First-principles data

InAlP2 (P-4m2) with Si on 3.12% of the In sites (3.4×10²⁰ cm⁻³), ordered alloy, periodic array of neutral dopants, at the undoped r2SCAN lattice, no spin-orbit coupling by TASK on r2SCAN geometries (remark: not checked against measurements) → shift of the lowest split CBM level upon doping -0.108 eV, unfolding weight of the lowest-energy CBM sublevel 85 %, shift with doping of the next-to-lowest level of the split conduction band minimum (CBM) 0.394 eV, spectral weight of the second-lowest level of the split conduction band edge 13 %
BN in the cubic F-43m structure with 3.12% of the N atoms replaced by Ge (2.7×10²¹ cm⁻³), periodic array of neutral dopants, at the undoped r2SCAN lattice, site symmetry 3m, no spin-orbit coupling by LAK on r2SCAN geometries (remark: not checked against measurements; another form is close in energy, and other methods may prefer it) → spin-down (minority) shift on doping of the lowest branch of the split conduction band edge -0.089 eV, minority-spin spectral weight of the lowest CBM sublevel 31 %, ΔE_CBM (doped − undoped, 2nd-lowest sublevel, minority spin) 0.082 eV, share of the conduction-band-edge spectral weight in its second-lowest split component (minority spin) 65 %
V-doped Si (Fd-3m, 7.7×10²⁰ cm⁻³, 1.56 at.% substitutional V), periodic array of neutral dopants, at the undoped r2SCAN lattice, no spin-orbit coupling by r²SCAN (remark: not checked against measurements; its carriers are neither clearly free nor bound) → shift of the lowest majority-spin component of the split CBM relative to the undoped CBM 0.077 eV, spectral weight of the lowest level arising from conduction-band-edge splitting in the majority-spin channel 77 %, 2nd-lowest majority-spin CBM sublevel shift (doped minus undoped) 0.520 eV, spectral weight of level 2 (second-lowest in energy) of the split conduction band edge, majority spin 7 %
4H-SiC (P63mc) with a substitutional Te concentration of 3.0×10²¹/cm³ (6.25% of Si lattice sites), periodic array of neutral dopants, site beside 4 C (quasi-cubic), at the undoped r2SCAN lattice, site symmetry m, no spin-orbit coupling by HSE06 on r2SCAN geometries (remark: not checked against measurements; its carriers are neither clearly free nor bound; the conduction band edge is ill-defined) → shift of the lowest split CBM level upon doping -1.946 eV, unfolding weight of the lowest-energy CBM sublevel 14 %, shift with doping of the next-to-lowest level of the split conduction band minimum (CBM) -0.206 eV, spectral weight of the second-lowest level of the split conduction band edge 32 %, energy change from undoped to doped crystal for the third-lowest sublevel of the conduction band minimum -0.079 eV, spectral weight of the third-lowest level into which the conduction band edge splits 17 %
Si3Ge (P-4m2) with N on 2.08% of the Ge sites (2.5×10²⁰ cm⁻³), ordered alloy, periodic array of neutral dopants, at the undoped r2SCAN lattice, site symmetry m, no spin-orbit coupling by TASK on r2SCAN geometries (remark: not checked against measurements; another form is close in energy, and other methods may prefer it) → spin-down (minority) shift on doping of the lowest branch of the split conduction band edge -0.069 eV, minority-spin spectral weight of the lowest CBM sublevel 73 %, ΔE_CBM (doped − undoped, 2nd-lowest sublevel, minority spin) 0.164 eV, share of the conduction-band-edge spectral weight in its second-lowest split component (minority spin) 21 %
2H-MoS2:Sb (P63/mmc, [Sb] = 7.7×10²⁰ cm⁻³, 2.08% of S sites), bulk layered crystal, periodic array of neutral dopants, at the undoped r2SCAN+rVV10 lattice, no spin-orbit coupling by HSE06 on r2SCAN+rVV10 geometries (remark: not checked against measurements; its carriers are neither clearly free nor bound) → shift of the lowest split CBM level upon doping -0.008 eV, unfolding weight of the lowest-energy CBM sublevel 88 %, shift with doping of the next-to-lowest level of the split conduction band minimum (CBM) 0.122 eV, spectral weight of the second-lowest level of the split conduction band edge 8 %
2H polytype of MoTe2 (P63/mmc) with oxygen replacing 6.25% of the tellurium (1.6×10²¹ dopant atoms per cm³), bulk layered crystal, periodic array of neutral dopants, at the undoped r2SCAN+rVV10 lattice, no spin-orbit coupling by TASK on r2SCAN+rVV10 geometries (remark: not checked against measurements) → shift of the lowest split CBM level upon doping 0.107 eV, unfolding weight of the lowest-energy CBM sublevel 71 %, shift with doping of the next-to-lowest level of the split conduction band minimum (CBM) 0.393 eV, spectral weight of the second-lowest level of the split conduction band edge 8 %